DFT results

1. AlLaSrGeO6 [#129], Au interstitial defect: r2SCAN, against HSE06's band edges defect donor level below the conduction band edge 1.39 eV, deepest defect energy level (above the VBM or below the CBM, whichever is closer) 2.16 eV, acceptor ionisation energy (EA − EV) 3.79 eV